{"formula": "monoclinic Al₂SiO₅", "sg": "C2/c", "xc": "SCAN", "formation energy per atom [eV/atom]": -3.17, "measured": "Al2SiO5 (sillimanite, Pnma): formation enthalpy = -618.4 kcal/mol, or -3.352 eV/atom (298 K)"}
{"formula": "rhombohedral Ca₄V₃O₇", "sg": "R3̄", "xc": "r2SCAN+U", "formation energy per atom [eV/atom]": -2.78}
{"formula": "trigonal Sc₃TiMnP₅", "sg": "P3̄m1", "xc": "r2SCAN+rVV10", "formation energy per atom [eV/atom]": -1.37}
{"formula": "SrAg5Bi3", "sg": "P4/nmm", "xc": "r2SCAN", "magnetic moment [Bohr magnetons per atom]": 0.00}
{"formula": "rhombohedral ScCr₂As₃", "sg": "R3m", "xc": "r2SCAN+rVV10", "highest magnetic moment on any atom [μ_B]": 2.87, "saturation magnetisation μ_0M_s [T]": 0.00, "abs(P(EF)) [%]": 0.00, "energetic preference for ferromagnetism over the lowest-lying alternative ordering [meV per magnetic atom]": -54.4}
{"formula": "orthorhombic YPdRuO₅", "sg": "Pbam", "xc": "HSE06", "cell volume per atom [Å3/atom]": 11.9}
{"formula": "cubic Ti₇Ga", "sg": "Fm3̄m", "xc": "r2SCAN", "formation energy per atom [eV/atom]": -0.08}
{"formula": "orthorhombic Cr₆Co₃NiSi₂C₂ (110)", "sg": "Ima2", "xc": "r2SCAN", "E_surf [J m-2]": 2.38}
{"formula": "orthorhombic HfZnSi₂", "sg": "Pmm2", "xc": "r2SCAN", "theoretical density [g/cm³]": 7.78, "ΔE vs. competing phases [meV atom⁻¹]": 203, "E_coh per atom [eV/atom]": 4.52, "D(EF) [per eV per atom]": 0.37}
{"formula": "trigonal BeAl₂As₂Te", "sg": "P3m1", "xc": "r2SCAN+rVV10", "incompressibility [GPa]": 71}
{"formula": "monoclinic Au₂Sn₂BO₅(BO₃)", "sg": "P2₁", "xc": "r2SCAN+rVV10", "formation energy per atom [eV/atom]": -1.63}
{"formula": "triclinic Al₂Ti₃O₅", "sg": "P1̄", "xc": "r2SCAN+U", "cell volume per atom [Å3/atom]": 10.4}